First-principles data

pristine Cu(111) compared to a-Ta2O5 with a surface OH density of 4.7 per nm², initial uptake of HfCl4 after the inhibitor (dimethylamino)trimethylsilane (100 Pa; a layer with a one-molecule gap in each cell wherever it stays), precursor gas at 10 Pa
functional: transition-state theory on r²SCAN+rVV10 (no better than guessing on published processes)
remark: this method missed its lab check on sticking probabilities; first steps on ideal surfaces, not a film's selectivity; one patch of a glass that a learned potential made; the limits are for a further step that takes 1 s or no time; the slab has a lower form; this approach missed its lab check on selectivity
lower estimate of log10 of the relative uptake rate, Cu(111) vs. Ta2O5, at T = 150 °C: 3.2
upper limit of the log10 uptake-rate ratio Cu(111)/Ta2O5 at 150 °C: 6.2